## Ni₃Ge (space group Fm3̄m, no. 225)
DFT (r2SCAN) results
L* (CIELAB colour): 76
CIELAB a*: 0.00
CIELAB b*: 8
chroma (C*ab): 8

## NaCu₄S₄ (space group P3̄m1, no. 164)
DFT (r2SCAN) results
L* (CIELAB colour): 50
CIELAB a*: -5
CIELAB b*: -12
chroma (C*ab): 13

## RhIrPd₂ (space group R3m, no. 160)
DFT (r2SCAN) results
L* (CIELAB colour): 88
CIELAB a*: 0.00
CIELAB b*: 3
chroma (C*ab): 3

## CuMgInF₆ (space group P4₂nm, no. 102)
DFT (r2SCAN) results
L* (CIELAB colour): 22
CIELAB a*: 11
CIELAB b*: 4
chroma (C*ab): 11

## ScMgCu (space group P6̄2m, no. 189)
DFT (r2SCAN) results
L* (CIELAB colour): 84
CIELAB a*: -2
CIELAB b*: 10
chroma (C*ab): 10

## Li2IrPdN (space group P4/mmm)
DFT (r2SCAN) results
L* (CIELAB colour): 82
CIELAB a*: -6
CIELAB b*: 0.00
chroma (C*ab): 6

## PtSc₄Se₂S (space group P2/m, no. 10)
DFT (r2SCAN) results
L* (CIELAB colour): 66
CIELAB a*: -3
CIELAB b*: 12
chroma (C*ab): 12

## Ni₃Sb₂ (space group Ibam, no. 72)
DFT (r2SCAN) results
L* (CIELAB colour): 80
CIELAB a*: 0.00
CIELAB b*: 3
chroma (C*ab): 3

## Ba₂Sr₂Ga₃ (space group C2/m, no. 12)
DFT (r2SCAN) results
L* (CIELAB colour): 78
CIELAB a*: 0.00
CIELAB b*: 5
chroma (C*ab): 5

## MgIr₃In₂ (space group P4/mmm, no. 123)
DFT (r2SCAN) results
L* (CIELAB colour): 77
CIELAB a*: 0.00
CIELAB b*: 6
chroma (C*ab): 6

## CaRhGa₆ (space group P4/mmm, no. 123)
DFT (r2SCAN) results
L* (CIELAB colour): 80
CIELAB a*: 1
CIELAB b*: 0.00
chroma (C*ab): 1

## RhPd₂Sb₄ (space group C2/m, no. 12)
DFT (r2SCAN) results
L* (CIELAB colour): 80
CIELAB a*: 1
CIELAB b*: 1
chroma (C*ab): 1

## Ga₂SnBi₂ (space group I4/mmm, no. 139)
r2SCAN+rVV10 results
L* (CIELAB colour): 93
CIELAB a*: 0.00
CIELAB b*: 4
chroma (C*ab): 4

## TaNi₅Zn₂ (space group I4/mmm, no. 139)
DFT (r2SCAN) results
L* (CIELAB colour): 85
CIELAB a*: -3
CIELAB b*: 5
chroma (C*ab): 6

## Mg₈Ag₂In (space group C2/m, no. 12)
DFT (r2SCAN) results
L* (CIELAB colour): 93
CIELAB a*: 0.00
CIELAB b*: 0.00
chroma (C*ab): 0.00

## La₂Pt₄GeP₃ (space group P4̄m2, no. 115)
DFT (r2SCAN) results
L* (CIELAB colour): 72
CIELAB a*: -1
CIELAB b*: -1
chroma (C*ab): 1

## CuAu₈In₂ (space group Immm, no. 71)
DFT (r2SCAN) results
L* (CIELAB colour): 86
CIELAB a*: 5
CIELAB b*: 6
chroma (C*ab): 8

## HfOsSi (space group P6̄2m, no. 189)
DFT (r2SCAN) results
L* (CIELAB colour): 72
CIELAB a*: -3
CIELAB b*: -7
chroma (C*ab): 7

## Ca₂Pt₂In₃ (space group C2/m, no. 12)
DFT (r2SCAN) results
L* (CIELAB colour): 79
CIELAB a*: 0.00
CIELAB b*: 5
chroma (C*ab): 5

## LaTe₂ (space group P4/nmm, no. 129)
r2SCAN+rVV10 results
L* (CIELAB colour): 59
CIELAB a*: 2
CIELAB b*: -9
chroma (C*ab): 9

## TaNb14Ga (space group P4/mmm)
DFT (r2SCAN) results
L* (CIELAB colour): 81
CIELAB a*: 5
CIELAB b*: 6
chroma (C*ab): 8

## Mg₆AgSn₅ (space group Cmmm, no. 65)
DFT (r2SCAN) results
L* (CIELAB colour): 89
CIELAB a*: 5
CIELAB b*: 0.00
chroma (C*ab): 5

## SmMgGa (space group P6̄2m, no. 189)
DFT (r2SCAN) results
L* (CIELAB colour): 82
CIELAB a*: -4
CIELAB b*: 6
chroma (C*ab): 7

## ordered ScGa₁.₅Al₀.₅ (space group Fmmm, no. 69)
DFT (r2SCAN) results
L* (CIELAB colour): 77
CIELAB a*: 2
CIELAB b*: -2
chroma (C*ab): 3

## Sc2FeCu (space group Fm-3m)
DFT (r2SCAN) results
L* (CIELAB colour): 81
CIELAB a*: -1
CIELAB b*: 21
chroma (C*ab): 21

## MoPd₉Cu₂ (space group P4/mmm, no. 123)
DFT (r2SCAN) results
L* (CIELAB colour): 85
CIELAB a*: 1
CIELAB b*: 0.00
chroma (C*ab): 1

## Ca5PtGe2 (space group I4/mcm)
DFT (r2SCAN) results
L* (CIELAB colour): 71
CIELAB a*: -11
CIELAB b*: -7
chroma (C*ab): 13

## LaIrSi₂ (space group R3̄m, no. 166)
DFT (r2SCAN) results
L* (CIELAB colour): 69
CIELAB a*: 3
CIELAB b*: 2
chroma (C*ab): 3

## V₈Mo₄Cr (space group C2/m, no. 12)
DFT (r2SCAN) results
L* (CIELAB colour): 82
CIELAB a*: -1
CIELAB b*: 3
chroma (C*ab): 3

## La₅Ni₂Cu₅ (space group C2/m, no. 12)
DFT (r2SCAN) results
L* (CIELAB colour): 80
CIELAB a*: 0.00
CIELAB b*: 4
chroma (C*ab): 4

## Ag₃Zn₂Al₆ (space group R3̄m, no. 166)
DFT (r2SCAN) results
L* (CIELAB colour): 92
CIELAB a*: 1
CIELAB b*: 0.00
chroma (C*ab): 1

## RhCu (space group P4/nmm, no. 129)
DFT (r2SCAN) results
L* (CIELAB colour): 87
CIELAB a*: 0.00
CIELAB b*: 2
chroma (C*ab): 2